DFT results

1. amorphous phase of TiSi2O6, one N2 molecule, at one cell's bottleneck, in a ring of 3 Ti, 3 Si and 6 O atoms, centred 2.08 Å from the nearest atom of the undisturbed glass, closest contact N to O 2.59 Å: r2SCAN+rVV10 (remark: a learned potential made the glass) length of the hop over the barrier 6.5 Å, largest net move of an atom of the glass in the hop over the barrier 0.2 Å, barrier of that single hop from its shallower side (at coarser settings) 1.11 eV, barrier of that single hop from its deeper side (at coarser settings) 1.42 eV
2. tetragonal MoSi2(110) (Mo/Si-terminated) with H in a subsurface interstitial site, weakest-bound of 5 H_ads per cell (9.3 nm⁻²) taken to its lowest-energy site with depth between 2.15 and 4.3 Å, the rest remaining H_ads: rev-vdW-DF2 vibrational frequency of H in the fixed host (lowest of three modes) 864 cm⁻¹, vibrational frequency of H in the fixed host (middle of three modes) 1138 cm⁻¹, vibrational frequency of H in the fixed host (highest of three modes) 1328 cm⁻¹